{"compound": "hexagonal Ni3N", "system": "V_Ni⁰, 24-site supercell, μ_Ni at the Ni-rich limit", "method": "DFT-PBEsol", "formation energy [eV]": 1.01}
{"compound": "Nb2CN", "space_group": "R-3m", "system": "B_i⁰, supercell size: 28 atoms, reference: pure elements", "method": "MACE-MPA-0 (machine-learned potential)", "formation energy [eV]": 2.76}
{"compound": "chalcopyrite ZnGeP2", "system": "V_Zn⁰, supercell size: 32 atoms, reference: pure elements", "method": "PET-OMat-S+D3(BJ) (machine-learned potential)", "formation energy [eV]": 2.72}
{"compound": "MgZn2O3", "space_group": "P2_1", "system": "V_O⁰ (site 2 of 3), supercell size: 24 atoms, reference: pure elements", "method": "DFT (LDA)", "formation energy [eV]": 5.47}
{"compound": "Li2Mg2BiAs", "space_group": "Pmm2", "system": "neutral Mg vacancy (11-fold site), 36-atom cell, from the pure elements", "method": "DFT-PBEsol", "remark": "doubtful", "formation energy [eV]": 1.29}
{"compound": "AlCu", "space_group": "P-6m2", "system": "V_Cu⁰, 36-site supercell, μ_Cu at the Cu-rich limit", "method": "DFT-PBE", "formation energy [eV]": 0.57}
{"compound": "4H-Ag", "space_group": "P63/mmc", "system": "neutral Ag interstitial, 36-atom cell, from the pure elements", "method": "WC", "remark": "doubtful: it includes the strain energy of another functional's geometry", "formation energy [eV]": 4.58}
{"compound": "In2Ga4AsSb5", "space_group": "Pm", "system": "V_Ga⁰ (site 2 of 4), supercell size: 24 atoms, reference: pure elements", "method": "DFT (LDA)", "remark": "doubtful: it includes the strain energy of another functional's geometry", "formation energy [eV]": 2.48}
{"compound": "Ti8N5", "space_group": "P-4m2", "system": "C_i⁰, 26-site supercell, μ_Ti at the Ti-rich limit", "method": "DFT-PBEsol", "formation energy [eV]": -1.74}
{"compound": "1T-TiS2", "space_group": "P-3m1", "system": "Ti_i⁰, +3% biaxial (0001) strain, 27-atom supercell, S-rich conditions", "method": "MACE-MPA-0 (machine-learned potential)", "remark": "doubtful: it includes the strain energy of another functional's geometry", "formation energy [eV]": 0.57}
{"compound": "Ag3Cu2In", "space_group": "P-6m2", "system": "Cu_In⁰, supercell size: 24 atoms, reference: pure elements", "method": "PET-OMAD-S (machine-learned potential)", "formation energy [eV]": -0.48}
{"compound": "Ge4SSeTe2", "space_group": "Pm", "system": "Se_i⁰, -1.5% biaxial strain in the (010) plane of the ordered structure, 32-atom supercell, referenced to the pure elements", "method": "vdW-DF-C09", "remark": "doubtful: it includes the strain energy of another functional's geometry", "formation energy [eV]": 1.73}